Calculated properties

Task: estimate the rev-vdW-DF2 result for the reaction Mo(C6H6)(CO)3* + O* → Mo(CO)3* + cyclo[CH(O)CHCHCHCHCH]* on Mo(110) precovered with 9.1 O per nm² (surface cell area 1.75 nm²) (remark: this method missed its lab check on clean surfaces' barriers; the path's real top is probably higher; only an estimate, as no saddle converged).
Answer: activation barrier from the separately adsorbed reactants 4.39 eV

Q: What does RPBE//rev-vdW-DF2 give for the CH2C(O)CHC(CH2)O + O → CH2C(O)CHC(CH)O + OH reaction with all species adsorbed on Ir(100)?
A: The activation barrier from the separately adsorbed reactants is 1.22 eV.